First-principles data

With PBEsol, we obtain for a neutral Ca antisite on the La site (Ca_La) in CaLaNi4Ge2 (space group #187) (32-atom cell, chemical potentials of the pure elements) an energy of formation of 0.37 eV.
With vdW-DF3-opt2, we obtain for a neutral Se vacancy defect (Vac_Se) in SnZnSeTe (space group #8) (36-atom cell, chemical potentials of the pure elements) (remark: doubtful: it includes the strain energy of another functional's geometry) an energy of formation of 1.79 eV.
Calculations on a neutral Ti-on-Hf antisite in HfTi3C2 (space group P63/mmc) (48-atom cell, from the pure elements) with r2SCAN+SOC (remark: doubtful: it includes the strain energy of another functional's geometry) yield an energy of formation of 0.05 eV.
With PET-OMAD-S (machine-learned potential), we obtain for a neutral S vacancy defect (Vac_S) in Ti4InN2S (space group #187) (32-atom cell, chemical potentials of the pure elements) an energy of formation of 2.96 eV.
With vdW-DF2, we obtain for a neutral Mn antisite on the Ni site (Mn_Ni) (next to 4 Fe and 8 Ni) in MnFe2PtNi12 (space group #139) (32-atom cell, chemical potentials of the pure elements) (remark: doubtful: it includes the strain energy of another functional's geometry) an energy of formation of 0.51 eV.
With BEEF-vdW, we obtain for a neutral Cu vacancy defect (Vac_Cu) in Ni2CuAl2 (space group #160) (35-atom cell, chemical potentials of the pure elements) (remark: doubtful: it includes the strain energy of another functional's geometry) an energy of formation of 1.10 eV.
With r2SCAN, we obtain for a neutral Pt vacancy defect (Vac_Pt) in Y4PtAu3 (space group #25) (32-atom cell, chemical potentials of the pure elements) an energy of formation of 2.87 eV.
Calculations on a neutral Ag antisite on the Zn site (Ag_Zn) (site 1 of 2) in AgCuZn2 (space group #119) (36-atom cell, chemical potentials of the pure elements) with PBEsol yield an energy of formation of 0.27 eV.
With r2SCAN+D3(BJ)-ATM, we obtain for a neutral N vacancy defect (Vac_N) in Zn4P6N12Se (space group #217) (46-atom cell, chemical potentials of the pure elements) an energy of formation of 4.13 eV.
With PBEsol, we obtain for a neutral P vacancy defect (Vac_P) (site 5 of 7) in Ga4B3P7 (space group #8) (42-atom cell, chemical potentials of the pure elements) an energy of formation of 2.81 eV.
With r2SCAN+SOC, we obtain for a neutral Al antisite on the Pt site (Al_Pt) (5-fold site) in LaPt2AlSi (space group #129) (40-atom cell, chemical potentials of the pure elements) an energy of formation of 1.90 eV.
Calculations on a neutral Sn vacancy in MnCo2Sn (space group P4/mmm) (32-atom cell, from the pure elements) with PBEsol yield an energy of formation of 3.40 eV.